When malayaite (CaSnSiO₅) is calculated with a learned potential, on slabs that it relaxed and DFT didn't, the weighted surface energy ⟨γ⟩ from the Wulff construction (slabs optimised with an ML potential, not with DFT) is 1.39 J/m2, the area fraction of the dominant facet family in the Wulff shape (MLIP-relaxed slabs, no DFT relaxation) is 32 %, the Wulff shape flatness (MLIP-relaxed slabs, no DFT relaxation) is 1.69, the elongation of the equilibrium crystal shape from slabs relaxed with a machine-learned potential rather than DFT is 1.02 and the equilibrium morphology sphericity (slabs optimised by ML potential, not by DFT) is 0.889.
When Sr₄Mg₃Ga₅ (P6₃/mmc) (face: (0 0 1)) is calculated with a learned potential, on slabs that it relaxed and DFT didn't, the weighted surface energy ⟨γ⟩ from the Wulff construction (slabs optimised with an ML potential, not with DFT) is 0.76 J/m2, the area fraction of the dominant facet family in the Wulff shape (MLIP-relaxed slabs, no DFT relaxation) is 24 %, the Wulff shape flatness (MLIP-relaxed slabs, no DFT relaxation) is 1.02, the elongation of the equilibrium crystal shape from slabs relaxed with a machine-learned potential rather than DFT is 1, the equilibrium morphology sphericity (slabs optimised by ML potential, not by DFT) is 0.98 and the relative area of the {001} form in the equilibrium morphology (slabs optimised with a machine-learning force field, not by DFT) is 6.7 %.
When monoclinic LaPO₄ is calculated with a learned potential, on slabs that it relaxed and DFT didn't, the weighted surface energy ⟨γ⟩ from the Wulff construction (slabs optimised with an ML potential, not with DFT) is 0.88 J/m2, the area fraction of the dominant facet family in the Wulff shape (MLIP-relaxed slabs, no DFT relaxation) is 42 %, the Wulff shape flatness (MLIP-relaxed slabs, no DFT relaxation) is 1.05, the elongation of the equilibrium crystal shape from slabs relaxed with a machine-learned potential rather than DFT is 1.542 and the equilibrium morphology sphericity (slabs optimised by ML potential, not by DFT) is 0.86.
When ZnIn₂Te₄ (I-4) is calculated with a learned potential, on slabs that it relaxed and DFT didn't, the weighted surface energy ⟨γ⟩ from the Wulff construction (slabs optimised with an ML potential, not with DFT) is 0.56 J/m2, the area fraction of the dominant facet family in the Wulff shape (MLIP-relaxed slabs, no DFT relaxation) is 38 %, the Wulff shape flatness (MLIP-relaxed slabs, no DFT relaxation) is 1, the elongation of the equilibrium crystal shape from slabs relaxed with a machine-learned potential rather than DFT is 1.06 and the equilibrium morphology sphericity (slabs optimised by ML potential, not by DFT) is 0.95.
We ran a learned potential, on slabs that it relaxed and DFT didn't on Ag2CdGeTe3Se (Cm) and found that its weighted surface energy ⟨γ⟩ from the Wulff construction (slabs optimised with an ML potential, not with DFT) is 0.42 J/m2, its area fraction of the dominant facet family in the Wulff shape (MLIP-relaxed slabs, no DFT relaxation) is 22 %, its Wulff shape flatness (MLIP-relaxed slabs, no DFT relaxation) is 1.241, its elongation of the equilibrium crystal shape from slabs relaxed with a machine-learned potential rather than DFT is 1.05 and its equilibrium morphology sphericity (slabs optimised by ML potential, not by DFT) is 0.95.
We ran a learned potential, on slabs that it relaxed and DFT didn't on SrPt5Si12 (C2/m) and found that its weighted surface energy ⟨γ⟩ from the Wulff construction (slabs optimised with an ML potential, not with DFT) is 1.49 J/m2, its area fraction of the dominant facet family in the Wulff shape (MLIP-relaxed slabs, no DFT relaxation) is 15 %, its Wulff shape flatness (MLIP-relaxed slabs, no DFT relaxation) is 1.17, its elongation of the equilibrium crystal shape from slabs relaxed with a machine-learned potential rather than DFT is 1.03 and its equilibrium morphology sphericity (slabs optimised by ML potential, not by DFT) is 0.97.
We ran a learned potential, on slabs that it relaxed and DFT didn't on CaNiP₂O₇ (P-1) and found that its weighted surface energy ⟨γ⟩ from the Wulff construction (slabs optimised with an ML potential, not with DFT) is 0.65 J/m2, its area fraction of the dominant facet family in the Wulff shape (MLIP-relaxed slabs, no DFT relaxation) is 27 %, its Wulff shape flatness (MLIP-relaxed slabs, no DFT relaxation) is 1.39, its elongation of the equilibrium crystal shape from slabs relaxed with a machine-learned potential rather than DFT is 1.09 and its equilibrium morphology sphericity (slabs optimised by ML potential, not by DFT) is 0.86.
When AuCd5 (P-62m) (face: (0 0 1)) is calculated with a learned potential, on slabs that it relaxed and DFT didn't, the weighted surface energy ⟨γ⟩ from the Wulff construction (slabs optimised with an ML potential, not with DFT) is 0.86 J/m2, the area fraction of the dominant facet family in the Wulff shape (MLIP-relaxed slabs, no DFT relaxation) is 27 %, the Wulff shape flatness (MLIP-relaxed slabs, no DFT relaxation) is 1, the elongation of the equilibrium crystal shape from slabs relaxed with a machine-learned potential rather than DFT is 1.08, the equilibrium morphology sphericity (slabs optimised by ML potential, not by DFT) is 0.95 and the relative area of the {001} form in the equilibrium morphology (slabs optimised with a machine-learning force field, not by DFT) is 14.2 %.